Computed values

* amorphous SiO2 with 4.1 OH per nm², band of the C-C stretch of CH3 bonded to C (mixed with the rock of CH3 bonded to C; the higher in wavenumber of 2 such; 2 modes per cell) at the reacting site after the step O-H* + O-Hf(NEtMe)3* → (O)2Hf(NEtMe)2* + HNEtMe (earlier: Hf(NEtMe)4 binds at O-H and loses NEtMe as HNEtMe), 1.5 nm² cell: PBEsol (remark: one small patch, and a learned potential made the glass; the product may have lower forms) ⟨d⟩ of the stretching bonds 1.522 angstrom
* pristine Ru(0001), band of the antisymmetric Ru-N stretch of N bonded to two C and two Ru (mixed with the skeletal bend at N bonded to two C and two Ru; one mode per cell) at the reacting site after the step NMe2* → MeN=CH2* + H* (earlier: NMe2 is adsorbed alone), 1.0 nm² surface cell: rev-vdW-DF2 (remark: the product may have lower forms) ⟨d⟩ of the stretching bonds 2.105 angstrom
* (0001) face of beta-Si<sub>3</sub>N<sub>4</sub> carrying 6.0 NH<sub>2</sub> sites and 6.0 NH sites per nm², band of the antisymmetric N-H stretch of hydrogen-bonded NH2 bonded to Hf and Si (one mode per cell) at the reacting site before the step N-H* + N-HfCl3* → (N)2HfCl2* + HCl (earlier: HfCl4 binds at N-H and loses Cl as HCl), 1.5 nm² surface cell: rev-vdW-DF2 ⟨d⟩ of the stretching bonds 1.029 angstrom
* amorphous InGaZnO<sub>4</sub> with 6.9 OH/nm², band of the O-H stretch of weakly hydrogen-bonded OH bonded to Ga and In (one mode per cell) at the reacting site after the step O-H* + SiH3(NiPr2) → O-SiH3* + HNiPr2, 1.2 nm² surface cell: r²SCAN+rVV10 (remark: one small patch, and a learned potential made the glass; the product may have lower forms) ⟨d⟩ of the stretching bonds 0.968 angstrom, bond-parallel Cartesian force constant k<sub>∥</sub> between the two bonded atoms 46.3 eV/Å², hydrogen-bond length from H to H 1.83 Å
* Si(100)-(2×1) with 0.5 ML OH and 0.5 ML H (one of each on every dimer, OH all on one side of the row), band of the Si-O stretch of OH bonded to Si (one mode per cell) at the reacting site after the step O-H* + MoO2Cl2 → O-MoO2Cl* + HCl, 1.2 nm² surface cell: PBEsol (remark: the product may have lower forms) ⟨d⟩ of the stretching bonds 1.690 angstrom
* amorphous HfO<sub>2</sub> with 6.7 OH/nm², band of the Hf-O stretch of O bonded to Hf and Mo (mixed with the Mo-O stretch of OH bonded to Hf and Mo; Hf-O stretch of OH bonded to Hf and Mo; the higher in wavenumber of 2 such; one mode per cell) at the reacting site after the step O-H* + MoO2Cl2 → O-MoO2Cl* + HCl, 1.2 nm² surface cell: r²SCAN+rVV10 (remark: one small patch, and a learned potential made the glass; the product may have lower forms) ⟨d⟩ of the stretching bonds 2.151 angstrom, bond-parallel Cartesian force constant k<sub>∥</sub> between the two bonded atoms 3.8 eV/Å², assigned motion's contribution to the vibrational band 25 %
* pristine Ir(111), band of the antisymmetric C-H stretch of CH3 bonded to C (2 modes per cell) at the reacting site after the step Ru(EtCp)2 → C14H17Ru* + H* (Ru(EtCp)2 dissociates at a C-H bond of an ethyl's CH3), 1.0 nm² surface cell: r²SCAN+rVV10 (remark: the product may have lower forms) ⟨d⟩ of the stretching bonds 1.095 angstrom, bond-parallel Cartesian force constant k<sub>∥</sub> between the two bonded atoms 29.4 eV/Å²
* clean (-111) facet of m-ZrO<sub>2</sub>, band of the Zr-O stretch of O bonded to Mo and Zr (mixed with the Mo-O stretch of O bonded to Mo and three Zr; Mo-Cl stretch of Cl bonded to Mo; one mode per cell) at the reacting site after the step MoO2Cl2 → MoO2Cl* + Cl*, 1.3 nm² surface cell: r²SCAN+rVV10 (remark: the product may have lower forms) ⟨d⟩ of the stretching bonds 2.323 angstrom, bond-parallel Cartesian force constant k<sub>∥</sub> between the two bonded atoms 0.2 eV/Å², assigned motion's contribution to the vibrational band 23 %